DFT results

Compound; Space group; System; Functional; Remark; Result
InGaZnO4; P2/m; W dopant on an In site, with its cations ordered, in its lowest form at each charge; HSE06; "the supercell may bias an open shell's anisotropy; not checked against measurements"; "minimum principal component of the elastic dipole tensor, charge state +2, Fermi level at the valence band maximum (positive for expansion) -6.1 eV; intermediate principal double-force moment of the defect (elastic dipole, positive = expansive), charge +2, Fermi level at the top of the valence band -1.5 eV; largest principal value of the elastic dipole tensor in charge state +2 with the Fermi level at the VBM (positive for lattice expansion) 9.5 eV"
RuAl(110) (clean surface); -; "C atom (bonded to 3 H and N; one of 2 alike) of intact adsorbed HNMe2, coverage 1.00 per nm²"; r²SCAN ΔSCF on r²SCAN+rVV10 geometries; not checked against measurements; "core-level C 1s binding-energy shift (relative to C bonded to 3 H and N in gaseous HNMe2, after adding the adsorbate-free surface's work function) -0.82 eV; initial-state part of the C 1s shift (relative to C bonded to 3 H and N in gaseous HNMe2, after adding the adsorbate-free surface's work function) 1.51 eV; final-state (screening) part of the C 1s shift (relative to C bonded to 3 H and N in gaseous HNMe2, after adding the adsorbate-free surface's work function) -2.33 eV"
Mo (110), bare; -; pyrrole adsorbed, 1.12 nm² cell; transition-state theory on rev-vdW-DF2//r²SCAN+rVV10; this method missed its lab check on desorption; "activation energy of non-dissociative desorption at 250 °C (Arrhenius) 2.25 eV; base-10 logarithm of the rate constant for desorption of the intact molecule in s⁻¹ at 150 °C -8.3; base-10 logarithm of the rate constant for desorption of the intact molecule in s⁻¹ at 250 °C -3.2; base-10 logarithm of the rate constant for desorption of the intact molecule in s⁻¹ at 350 °C 0.3; base-10 logarithm of the rate constant for desorption of the intact molecule in s⁻¹ at 450 °C 2.7"
aqueous Ge–Si cleavage reaction between HF2⁻ and Ge(OSiH3)3-SiH3 (a molecular model of SiGe with a native oxide overlayer); -; 3 further explicit waters, etchant at 1 mol/L, an alternative to the lowest path found, associative path; r²SCAN-D4/SMD//B3LYP-D4; "this method missed its lab check; ωB97M-V's barriers for Ge and SiGe are far above those from measured etch rates"; largest free energy barrier at 25 °C measured from the reactants or any preceding minimum 147.4 kJ/mol
Al7BN8; Cm; W dopant on an Al site, an ordered alloy, on the 4b site with 4 N neighbours at a mean 1.90 Å; DD-RSH-CAM; "spin-orbit coupling matters here, and is left out; less sure for a partly filled d or f shell; the carriers may be the host's own; a charge may not be stable"; "double acceptor level (1-/2-) above E_v 5.03 eV; double acceptor level (1-/2-) below E_c 0.89 eV"
diamond cubic Si; Fd-3m; interstitial C next to interstitial F, charge 0, spin 1/2, about Cs symmetry, nucleus: Si with 1 C at 1.85 Å and 3 Si at 2.34 to 2.46 Å, 1.85 Å from the atom with the most spin; PBEsol on HSE06 geometries; "sensitive to the k-mesh; the isotropic part lacks core polarization"; "²⁹Si a_iso 14.1 MHz; anisotropic part b of the silicon-29 hyperfine interaction (where A∥ = a + 2b) 0.37 MHz"
one He atom on unsupported pristine monolayer TaS2 in the 1H phase; -; -; optB86b-vdW on rev-vdW-DF2 geometries; "r2SCAN+rVV10 missed its lab check on the few such cases measured; partly strain, at rev-vdW-DF2's lattice constant"; "energy of the penetration transition state with respect to the free gas 3.22 eV; diffusion barrier through the sheet, starting from the physisorption site 3.25 eV; energy needed to climb from the intrapore minimum to the highest point on the way through 0.81 eV"
Ir; Fm-3m; Ru_Ir at the 60° 1/2⟨110⟩ dislocation, Burgers vector 1/2⟨110⟩, line along ⟨110⟩, glide plane (111), one defect per 8.1 Å of line; r²SCAN on PBEsol geometries; this method missed its lab check in other metals; defect–dislocation binding energy, positive for attraction 0.08 eV
the gas-phase reaction TaBr5 + H2 → TaHBr4 + HBr; -; -; ωB97M-V//PBE0-D3(BJ); not checked against measurements; "ΔH_rxn at 298 K 96.5 kJ/mol; reaction Gibbs free energy at 298 K and 1 bar 85 kJ/mol; reaction Gibbs free energy at 500 K and 1 bar 77 kJ/mol; reaction Gibbs free energy at 700 K and 1 bar 70 kJ/mol"
P21/c Hf0.5Zr0.5O2 with 6.25% of the cations replaced by Er, charge-balanced by O vacancies at 1.56% site concentration; -; stress-free, one quasi-random Hf15Zr15Er2O63 cell; r²SCAN+rVV10; -; "average effective coordination number of Er 6.8; average bond length of Er 2.260 Å; average effective coordination number of Hf 6.6; average bond length of Hf 2.123 Å; average effective coordination number of Zr 6.6; average bond length of Zr 2.137 Å"
a regular Si-Si bond with added NH near the interface of Si4O5N2 on Si(001); -; 1.0 Å into the Si from interface 1; r2SCAN; "one site in one model; a lower structure may be missing; not checked against measurements"; "passivation reaction energy (negative if exothermic) exchanging atoms with N2 molecules and H2 molecules (Fermi level at mid-gap of Si) -1.92 eV; passivation reaction energy (negative if exothermic) from NH3, releasing H2 (Fermi level at mid-gap of Si) -0.93 eV"
interstitial molecular O2 in amorphous gallium zinc oxide (Ga:Zn = 1:1); -; charge -2, as a peroxide ion, with O bonded to Zn at 1.96 Å, Ga at 2.01 Å, and O bonded to Ga at 1.98 Å, Zn at 2.18 Å; r2SCAN; a learned potential made the glass; "oxygen–oxygen bond length 1.482 Å; wavenumber of the highest harmonic normal mode of the defect in a frozen host 856 1/cm; mean Bader charge on those oxygen atoms -0.73 e"
β-Si3N4; -; complex of a C dopant on a Si site and H at an interstitial site, charge -1, Cs symmetry; r2SCAN; the defect has a further local mode, which wasn't calculated; "C-H bond distance at the defect site 1.092 Å; total spin magnetic moment 0 μ_B"
monoclinic HfO2; P21/c; Ni dopant on a Hf site, charge -1, spin 1/2, about C1 symmetry, nucleus: O with 1 Ni at 1.86 Å and 2 Hf at 2.06 to 2.11 Å, 1.86 Å from the atom with the most spin; HSE06; the ground state is unsure; "isotropic part of the ¹⁷O hyperfine tensor -2.26 MHz; anisotropic part b of the ¹⁷O hyperfine interaction (A∥ = a_iso + 2b) 7.12 MHz; e²qQ/h for ¹⁷O -6.27 MHz; η 0.22; site spin magnetisation (Voronoi-cell integration) -0.051 electrons; PAW-sphere p spin population of the atom -0.046 electrons"
gas-phase oxidative insertion of Rh(Me-amd)(CO) into H2O to form RhH(Me-amd)(OH)(CO); -; Me-amd: N,N'-dimethylacetamidinate; PW6B95-D3(BJ)//ωB97X-D3(BJ); the same calculation in ωB97M-V missed its lab check on transition metals' reaction enthalpies; Δ_rH(298 K) -23.6 kJ/mol
gas-phase dissociative ionization e⁻ + Ru(allyl)I(CO)2 → Ru(allyl)I(CO) + CO⁺ + 2 e⁻; -; -; r²SCAN-D4//ωB97X-D3(BJ); not checked against measurements; thermochemical threshold at 0 K 15.34 eV
bare (111)-oriented copper surface; -; "C atom (bonded to 3 H and Al; one of 2 alike) of intact adsorbed AlMe2F, coverage 1.14 per nm²"; PBEsol ΔSCF on r²SCAN+rVV10 geometries; not checked against measurements; core-level C 1s binding-energy shift (relative to C bonded to 3 H and Al in gaseous AlMe2F, after adding the adsorbate-free surface's work function) -2.27 eV
hafnon (HfSiO4); -; vacant Hf site, in its lowest form at each charge; HSE06; not checked against measurements; "variation in defect formation energy with Fermi level at the top of the valence band, charge state -2, isotropic volume change of -1.5% 138 meV; variation in defect formation energy with Fermi level at the top of the valence band, charge state -2, isotropic volume change of +1.5% -197 meV; formation enthalpy change of the defect in charge state -2 with -2% equibiaxial strain in the (001) plane, Fermi energy at the valence-band edge 11 meV; formation enthalpy change of the defect in charge state -2 with +2% equibiaxial strain in the (001) plane, Fermi energy at the valence-band edge -373 meV; E_form(ε = -1%) − E_form(ε = 0), uniaxial σ ∥ [100], q = -2, E_F = E_V, lowest-energy orientation -37 meV; E_form(ε = +1%) − E_form(ε = 0), uniaxial σ ∥ [100], q = -2, E_F = E_V, lowest-energy orientation -127 meV"
amorphous Ga-Zn oxide (Ga:Zn = 5:1); -; "O atom (bonded to 2 Ga and 1 Zn; 2.76 Å from the defect) at interstitial H (charge +1; as a hydroxyl; nearest metals Ga at 2.4 Å, Zn at 2.4 Å, Ga at 2.6 Å, Ga at 3.1 Å and Ga at 3.2 Å)"; r2SCAN; "not checked against measurements; a learned potential made the glass; without the cell's charged background, about 0.2 eV higher per unit of positive charge; with the core hole its sign may differ"; "ΔE_B(O 1s, initial state) with respect to the pristine-film O average 0.15 eV; initial-state contribution to the O 1s binding energy shift, referenced to the same atom with no defect present 0.31 eV"
SiC; P63mc; substitutional V on the Si site at the Si-core 30° Shockley partial in the basal plane, 4H polytype, Burgers vector 1/3⟨1-100⟩, line along ⟨11-20⟩, glide plane (0001), core structure: glide set, with its core atoms paired along the line, one defect per 12.3 Å of line; HSE06 on r²SCAN geometries; the same calculation in r2SCAN missed its lab check in Si; "dislocation binding energy for a Fermi level 0.72 eV above the valence band maximum, positive if attractive 0.43 eV; dislocation binding energy for a Fermi level 2.96 eV above the valence band maximum, positive if attractive 0.70 eV"
*MoO(NH2)Cl3 + *H → *MoO(NH2)Cl2 + *HCl over Mo/N-terminated β-phase Mo2N(001); -; -; r²SCAN+rVV10//rev-vdW-DF2; "the same calculation in rev-vdW-DF2 missed its lab check; close to its periodic image, so may depend on the cell's size; probably too high; only an estimate, as no saddle converged"; energy barrier measured from the isolated adsorbed reactants 1.38 eV
interstitial oxygen in amorphous indium gallium zinc oxide (In:Ga:Zn = 3:1:1); -; at a site where it rests at charge 0 as a peroxide ion, with O bonded to In at 2.16 Å, In at 2.26 Å, In at 2.42 Å, and O bonded to In at 2.23 Å, In at 2.30 Å, In at 2.35 Å, Fermi level at the conduction band minimum, against ½O2; r2SCAN; "a learned potential made the glass; not checked against measurements, and a related check on crystals missed; a single hole may be bound too weakly; one site in one model"; charged-state formation energy (q = -1) 0.52 eV
amorphous 3:1:2 indium-gallium-zinc oxide; -; "O atom (bonded to 1 In, 1 Ga and 1 Zn; 2.90 Å from the defect) at an O vacancy holding one H (charge -1; as H on metal; the missing O was bonded to 3 In; nearest metals In at 1.5 Å, In at 2.2 Å, Ga at 2.5 Å, In at 2.7 Å and In at 3.5 Å)"; HSE06 on r²SCAN geometries; "such values missed their lab check; a learned potential made the glass; it may ionize in a larger cell; metals trap two of the electrons, and in HSE06 such forms are almost never as stable as charge +1; includes a lasting rearrangement of the glass"; ¹⁷O quadrupolar coupling constant C_Q 3.89 MHz
NiSi; Pnma; Sn dopant on a Si site; RPBE on r²SCAN geometries; not checked against measurements; dissolution energy of Sn with elemental bulk Sn and Si as reference states 1.25 eV